Simulation summary

| compound | symmetry | method | result |
|---|---|---|---|
| tetragonal Ta<sub>2</sub>Ag<sub>3</sub> | I4/mmm, no. 139 | OFR2 | E<sub>f</sub> 0.3 eV atom⁻¹ |
| orthorhombic Cu<sub>2</sub>PbSnSeTe<sub>3</sub> | Ama2, no. 40 | PET-OMat-S (machine-learned potential) | frequency of the lowest Γ-point optical mode (negative values denote imaginary frequencies) 11.11 cm⁻¹ |